monoclinic CaY5As6 (space group No. 12) by r²SCAN+rVV10 => Y 4d orbital occupancy per atom 1.9, As 4s orbital occupancy per atom 1.6, band center ε_4s − E_F of occupied As states -9.67 eV, As 4p orbital occupancy per atom 4.1, band center ε_4p − E_F of occupied As states -1.55 eV
triclinic C24H22N4O6 (space group No. 2) by r²SCAN+rVV10 => pressure derivative of the band gap -42.6 meV/GPa, computed change in band gap per unit volumetric strain 0.55 eV, computed volume deformation potential of the minimum direct band gap 0.43 eV, hydrostatic bulk modulus 12.8 GPa
orthorhombic SrPaS3 (space group No. 62) by r2SCAN => energy separation to the next valence band of the same spin 0.00 eV
orthorhombic C5H4ClNO (space group No. 43) by r²SCAN+rVV10 => E_form -0.21 eV per atom
VRhGe (space group Pnma) by HSE06 => computed VBM–CBM gap 0.00 eV
monoclinic LaNiAu (space group No. 12) by r2SCAN => La 5d orbital occupancy per atom 2.2, band center ε_5d − E_F of occupied La states -2.58 eV, La 4f orbital occupancy per atom 0.2, band center ε_4f − E_F of occupied La states -2.15 eV, Ni 3d orbital occupancy per atom 8.9, band center ε_3d − E_F of occupied Ni states -1.77 eV
Fe2(SeO4)3 (space group R-3) by r²SCAN+U => E_form -1.02 eV per atom
tetragonal RbKUO4 (space group No. 107) by HSE06 => computed smallest direct gap 4.02 eV, computed band-gap energy (incl. SOC) 3.15 eV, computed SOC-corrected minimum direct gap 3.62 eV
orthorhombic Ba4PAt3 (space group No. 65) by r²SCAN+rVV10 => optical reflectivity R at 450 nm 15 %, optical reflectivity R at 550 nm 14 %, optical reflectivity R at 633 nm 7 %, optical reflectivity R at 650 nm 6 %
monoclinic K2Mn3Cl8 (space group No. 12) by r²SCAN+U+rVV10 => energy separation to the next valence band of the same spin 0.05 eV
rhombohedral CaSn2Sb2 (space group No. 166) by r²SCAN+rVV10 => ε_1 at 633 nm 22, imaginary part of the dielectric function at 633 nm 24
triclinic Ag2CuPdBr6 (space group No. 1) by HSE06 => computed VBM–CBM gap 1.41 eV
Cu3Au-type PaIr3 by r2SCAN => elastic stiffness constant C11 444 GPa, elastic stiffness constant C12 191 GPa, elastic stiffness constant C44 147 GPa
monoclinic Cr7Se8 (space group No. 12) by r2SCAN => elastic stiffness constant C11 134 GPa, elastic stiffness constant C12 52.9 GPa, elastic stiffness constant C13 50.0 GPa, elastic stiffness constant C22 121 GPa, elastic stiffness constant C23 60.3 GPa, elastic stiffness constant C33 119 GPa
monoclinic PtAu2Zn8 (space group No. 12) by r2SCAN => L* 86, a* 3, yellowness (b*) 5, chroma C* 6
orthorhombic YAgSnSe3 (space group No. 63), Mössbauer hyperfine parameters of 119Sn by r2SCAN => isomer shift at Sn nuclei (CaSnO3 or SnO2 standard) 3.95 mm/s, nuclear quadrupole splitting of Sn -0.56 mm/s, electric field gradient V_zz at Sn 6.67 ×10²¹ V/m², asymmetry parameter of the electric field gradient at Sn 0.36
orthorhombic Ag2ZnI3Br (space group No. 31) by r²SCAN+rVV10 => average volume per atom 33.1 Å³/atom
tetragonal Mg2Co2Ga (space group No. 127) by r2SCAN => average QTAIM atomic volume of Mg 6.2 Å^3, average QTAIM atomic volume of Co 21.4 Å^3, average QTAIM atomic volume of Ga 20.4 Å^3
trigonal YAlWO6 (space group No. 163) by r²SCAN + spin-orbit coupling => valence-band spin splitting 0.00 meV, α (VB spin splitting) 0.00 eV Å, conduction-electron spin splitting 0.00 meV, spin-splitting coefficient α_CB 0.00 eV Å
rhombohedral La3BiO6 (space group No. 148) by r²SCAN + spin-orbit coupling => valence-band spin splitting 0.00 meV, α (VB spin splitting) 0.00 eV Å, conduction-electron spin splitting 0.00 meV, spin-splitting coefficient α_CB 0.00 eV Å
monoclinic Y2Bi2O (space group No. 12) by HSE06 => computed VBM–CBM gap 0.00 eV
tetragonal Ca5Ag4Au (space group No. 123) by r2SCAN => L* 83, a* 2, yellowness (b*) 11, chroma C* 11
ScMgCu4Sn2 (space group P4/mmm) by r2SCAN => computed VBM–CBM gap 0.00 eV
cubic MnRhZnGa (space group No. 216) by r2SCAN => magnetization 0.80 T, spin polarization at the Fermi level 25 %
triclinic LiFeV(PO4)2(OH)2 (space group No. 1) by r²SCAN+U shifted to the HSE06 gap => refractive index at 18° from [001] at a wavelength of 589 nm 1.85, refractive index at 589 nm in a direction 18° from the a axis 1.86, 589 nm refractive index along an indicatrix axis inclined at 39° to b 1.99
tetragonal La2Cu4AgGe3 (space group No. 115) by r2SCAN => Im ε_inter at ħω = 0.5 eV 47, Im ε_inter at ħω = 0.75 eV 38, Im ε_inter at ħω = 1 eV 33, Im ε_inter at ħω = 1.25 eV 24, Im ε_inter at ħω = 1.5 eV 22, Im ε_inter at ħω = 2 eV 14
C6H7N2NaO6 (space group P-1) by r²SCAN+rVV10 => conduction-band effective mass at 3° to the b direction 3.8 m₀, electron effective mass at 13° from c* 27 m₀
CaNiSc4O8 (space group R3m) by HSE06 => computed smallest direct gap 5.38 eV
HgAs2 (space group P-3m1) by r²SCAN+rVV10 => E(VB) − E(VB−1) 0.89 eV
tetragonal CaRhGe3 (space group No. 107) by r2SCAN => Im ε_inter at ħω = 0.5 eV 53, Im ε_inter at ħω = 0.75 eV 47, Im ε_inter at ħω = 1 eV 46, Im ε_inter at ħω = 1.25 eV 57, Im ε_inter at ħω = 1.5 eV 30, Im ε_inter at ħω = 2 eV 11
monoclinic VO2 (space group No. 15) by r²SCAN+U => magnetic ordering (Curie) temperature 81 K, T_ord (mean field) 126 K, Weiss temperature θ_W 126 K, magnon bandwidth 113 meV, spin-wave stiffness coefficient 86 meV Å², exchange constant A 1.0 pJ/m [lab value: VO2 (rutile, P42/mnm): Curie-Weiss temperature = -720 K (magnetic susceptibility)]
rhombohedral Mg9Sn5 (space group No. 148) by r2SCAN => computed VBM–CBM gap 0.00 eV